formula & space group & system & functional & remark & result \\
\hline
KTlO (010) surface & C2/m, no. 12 & 3.6 Å film & HSE06 hybrid DFT & - & computed E$_{g}$^dir 2.501 eV \\
In$_{3}$Al$_{2}$AsSb$_{4}$ & C2, no. 5 & neutral missing Al atom, 30-atom cell & DFT (PBEsol) & - & computed E$_{gap}$ (HOMO-LUMO) 0.000 eV \\
Hf2S & P-3m1 & - & OFR2 & - & density of states N(E) averaged over approximately E$_{F}$ ± 0.2 eV 0.267 states/eV per atom; mean Fermi velocity ⟨v$_{F}$⟩ 5.091 10⁵ m/s \\
Sr2Cu2SSeF2 & P4mm & - & HSE06 hybrid DFT & - & lattice constant a 4.016 Å; lattice parameter c 8.813 Å; ρ 5.273 g/cm3; average nearest-neighbour interatomic distance 2.461 Å; S–neighbour distance averaged over the 4 closest atoms 2.418 Å \\
ZrNi$_{2}$Cu (100) surface & I4/mmm, no. 139 & 5.7 Å film & HSE03+SOC & - & density of states N(E) averaged over approximately E$_{F}$ ± 0.2 eV 0.779 states/eV per atom \\
YMnC2 & P63/mmc & (11-20) surface, 6.7 Å film & HSE06 hybrid DFT & doubtful & work function 2.49 eV \\
SnGeSb$_{4}$Te$_{8}$ & C2/m, no. 12 & 2D form, 2 layers & r²SCAN+rVV10 & doubtful: two programs disagree under rev-vdW-DF2 & cleavage energy 0.31 J m⁻² \\
perovskite YGaO$_{3}$ (001) surface & Pnma, no. 62 & 10.5 Å film & HSE03+SOC & - & ionisation energy 6.95 eV \\
CsRu$_{2}$As$_{2}$ (101) surface & I4/mmm, no. 139 & 11.6 Å film & DFT (PBEsol) & - & work function 3.98 eV \\
MgPb$_{2}$S$_{2}$Se (11$\bar{2}$0) surface & P3m1, no. 156 & 4.1 Å film & WC & doubtful: it includes the strain energy of another functional's geometry & surface energy 0.36 J m⁻² \\
HfIr$_{2}$In (100) surface & I4/mmm, no. 139 & 8.6 Å film & HSE06 hybrid DFT & - & work function 4.25 eV \\
RuCoAl & F$\bar{4}$3m, no. 216 & - & HSE12s & - & density of states N(E) averaged over approximately E$_{F}$ ± 0.4 eV 0.517 states/eV per atom; spin polarisation in the vicinity of the Fermi level -49.10 %; largest atomic spin magnetic moment 2.255 μ_B \\
Mg4SeO3 & Pm-3m & - & vdW-DF2 & - & strong-absorption onset (α = 10 μm⁻¹) 4.233 eV; R(589 nm) 12.90 %; refractive index at 589 nm 2.121; imaginary refractive index (589 nm) 0.000; refractive index at 193 nm 2.303; imaginary refractive index (193 nm) 1.158 \\
ScCo$_{6}$Ge$_{4}$Si$_{2}$ & P6/mmm, no. 191 & - & DFT-LDA & - & density of states N(E) averaged over approximately E$_{F}$ ± 0.4 eV 0.681 states/eV per atom \\
lithium iodate (LiIO$_{3}$) & P6$_{3}$, no. 173 & (10$\bar{1}$0)-oriented surface, 18.7 Å film & SCAN & - & ionisation energy 6.76 eV \\
copper(I) tetracyanoborate (CuBC$_{4}$N$_{4}$) & P$\bar{4}$3m, no. 215 & Ni replacing B, 1 in 4 & optB88-vdW & - & net spin magnetization integrated over the cell 1 μ_B; largest atomic spin magnetic moment 0.168 μ_B \\